Q: What does ωB97M-V//ωB97X-D3(BJ) give for the reaction of VOCl$_{3}$ with N$_{2}$H$_{4}$ to form VO(NH$_{2}$NH)Cl$_{2}$ and HCl in the gas phase (remark: this method missed its lab check on transition metals' reaction enthalpies)?
A: The heat of reaction ΔH at 298 K is -22.3 kJ mol⁻¹, the Gibbs free energy of the products relative to the reactants at 100 °C and 1 bar is -15.4 kJ mol⁻¹, the Gibbs free energy of the products relative to the reactants at 200 °C and 1 bar is -13.7 kJ mol⁻¹, the Gibbs free energy of the products relative to the reactants at 300 °C and 1 bar is -12.3 kJ mol⁻¹ and the Gibbs free energy of the products relative to the reactants at 400 °C and 1 bar is -11.0 kJ mol⁻¹.